Calculated properties

According to rev-vdW-DF2, NiH(tmeda)Cl adsorbed on Ni(111) (tmeda: tetramethylethylenediamine) (remark: some starts fell apart, so it may be short-lived) has a q_ads (Bader) of -0.10 e, a Δφ on adsorption at 1.32 nm² per adsorbate of -1.78 eV and a highest harmonic wavenumber of the adsorbate of 3042 1/cm.
According to rev-vdW-DF2, SiIOC(CH3)(CHC(CH3)(O))/CoSi(100) (Co/Si termination) (remark: close to its periodic image, so may depend on the cell's size) has a q_ads (Bader) of -0.77 e, a Δφ on adsorption at 1.17 nm² per adsorbate of -0.36 eV and a highest harmonic wavenumber of the adsorbate of 3057 1/cm.
According to rev-vdW-DF2, AlH3(N(CH3)3) adsorbed on Al/Sc-terminated Al3Sc(111) precovered with 16.4 Al per nm² (1.16 nm² cell) (remark: the surface itself rearranges) has a q_ads (Bader) of -0.68 e, an adsorption-induced work function change of -1.10 eV and a highest harmonic wavenumber of the adsorbate of 3051 1/cm.
According to r2SCAN+rVV10, NH2 on the mono-H-terminated diamond(100)-(2×1) surface, one H per dimer atom (coverage 0.99 per nm², intact) has an adsorbate net charge from Bader analysis of -0.04 e, a vacuum-level change caused by the adsorbate of 0.03 eV and an absolute value of the Hirshfeld magnetic moment on the adsorbate of 0.91 μB.
At the r2SCAN+rVV10 level, Al(CH3)2Cl/GaAs(110) (clean surface) (coverage 0.74 per nm², intact) shows an adsorbate net charge from Bader analysis of 0.04 e and a vacuum-level change caused by the adsorbate of 0.01 eV.
At the r2SCAN+rVV10 level, MoO2Cl2 on θ-TaN(0001) carrying a complete NH overlayer in the lattice sites of the next N layer (coverage 1.12 per nm², intact) (remark: an idealized termination) shows an adsorbate net charge from Bader analysis of -0.52 e, a work function change upon adsorption of 1.93 eV and an absolute value of the Hirshfeld magnetic moment on the adsorbate of 0.55 μB.
At the r2SCAN+rVV10 level, MeSO3H adsorbed on Co(0001), with a full layer of H in fcc hollows (coverage 1.19 per nm², intact) shows an adsorbate net charge from Bader analysis of -0.04 e, a work function change upon adsorption of 0.75 eV and an absolute value of the Hirshfeld magnetic moment on the adsorbate of 0.00 μB.
According to r2SCAN+rVV10, SiH(NMe2)3 adsorbed on hydroxylated hexagonal La2O3(0001), with 10.0 OH per nm² (coverage 0.83 per nm², intact) (remark: one of several forms of this termination; the surface is metastable, as it has a lower form) has an adsorbate net charge from Bader analysis of 0.05 e and a vacuum-level change caused by the adsorbate of 0.53 eV.
At the r2SCAN+rVV10 level, TiCl4 adsorbed on a free monolayer of MoS2 (coverage 0.72 per nm², intact) shows an adsorbate net charge from Bader analysis of -0.01 e and a vacuum-level change caused by the adsorbate of 0.00 eV.
According to r2SCAN+rVV10, acetylacetone (enol) adsorbed on Si0.5Ge0.5(100)-(2×1), with one H on each dimer atom (coverage 0.82 per nm², intact) (remark: one random arrangement of the alloy; at best metastable, as a reacted form is lower in r2SCAN+rVV10) has an adsorbate net charge from Bader analysis of -0.04 e and a vacuum-level change caused by the adsorbate of -0.83 eV.
At the rev-vdW-DF2 level, CF3C(O)2CHC(O)CF2O on Cu(111) shows a q_ads (Bader) of -2.29 e, a Δφ on adsorption at 1.41 nm² per adsorbate of 0.90 eV and a highest harmonic wavenumber of the adsorbate of 3079 1/cm.
At the rev-vdW-DF2 level, CHCCHCHC on W(110) shows a q_ads (Bader) of -2.13 e, a Δφ on adsorption at 1.14 nm² per adsorbate of -0.54 eV and a highest harmonic wavenumber of the adsorbate of 3048 1/cm.
According to r2SCAN+rVV10, dicobalt hexacarbonyl tert-butylacetylene adsorbed on bare Mo(110) (coverage 0.65 per nm², intact) (remark: partly dissociated, with a bond stretched by over 18%) has an adsorbate net charge from Bader analysis of -4.99 e and a work function change upon adsorption of 0.00 eV.
At the rev-vdW-DF2 level, Mo(NH2)I3 adsorbed on Mo/N-terminated β-Mo2N(001) (remark: the program warned about an electronic state; close to its periodic image, so may depend on the cell's size; some starts fell apart, so it may be short-lived) shows a q_ads (Bader) of -0.89 e, a Δφ on adsorption at 1.08 nm² per adsorbate of -0.02 eV and a highest harmonic wavenumber of the adsorbate of 3416 1/cm.
At the rev-vdW-DF2 level, atomic Cl adsorbed on Al/Ni-terminated NiAl(110) precovered with 8.5 Cl per nm² (0.94 nm² cell) shows a q_ads (Bader) of -0.63 e, an adsorption-induced work function change of 0.53 eV and a highest harmonic wavenumber of the adsorbate of 240 1/cm.
At the rev-vdW-DF2 level, adsorbed CH3CHCHC on Al-terminated θ-CuAl2(001) shows a q_ads (Bader) of -2.35 e, a Δφ on adsorption at 1.46 nm² per adsorbate of -0.09 eV and a highest harmonic wavenumber of the adsorbate of 2996 1/cm.